Computed values

When Co2Pt (C2/m) (ferromagnetically ordered) is calculated with PBEsol, the V/N is 12.1 Å3/atom.
We ran MACE-MPA-0 (machine-learned potential) on PuIr2Si2 (P4/nmm) (+0.75% uniaxial strain along [110]) (remark: not the ground state) and found that its V/N is 17.1 Å3/atom.
When Ba7N2Sb3 (I4/mmm) (P = 3 GPa) is calculated with PBEsol, the V/N is 31.7 Å3/atom.
We ran PBEsol on Al4Ga3InN8 (P3m1) (uniaxially strained by +2.25% along [0001]) and found that its V/N is 11.5 Å3/atom.